DFT results

When InGa₅N₅As [Cm] is calculated with r²SCAN+D3(BJ)+SOC, the density of states within about 0.4 eV of the Fermi level is 0.043 states/eV per atom.

When neutral interstitial tin in ZrMn₆GaSn₅ [P6̄m2] (supercell size: 39 atoms, reference: pure elements) is calculated with MACE-MPA-0 (machine-learned potential), the defect formation energy is 3.89 eV.